Calculated properties

- ordered Sn0.25Ge0.75S (#65): PBEsol (remark: doubtful: it includes the strain energy of another functional's geometry) energy of formation -0.31 eV per atom
- ordered Zr0.125Hf0.875Si (#65): PET-OMat-S (machine-learned potential) energy of formation -0.47 eV per atom
- CaMgW2Se8 (I-4): MS2 (remark: doubtful: it includes the strain energy of another functional's geometry) energy of formation -0.46 eV per atom
- ordered Zr0.25Ti0.75Si (#6): PET-OMat-S (machine-learned potential) energy of formation -0.79 eV per atom
- ordered Ba0.5Sr0.5NbO3 (#123): PBEsol energy of formation -3.00 eV per atom
- K2PbAs2 (Ibam): PET-OMAD-S (machine-learned potential) energy of formation -0.25 eV per atom
- TiSi2C3 (Imm2): rev-vdW-DF2 energy of formation 0.21 eV per atom
- InAlAsSb (P3m1): PBE+D3 energy of formation -0.22 eV per atom